Computed values

We ran r2SCAN+U on monoclinic MgFe₅O₉ in P2₁/c and found that its K0 is 194 GPa.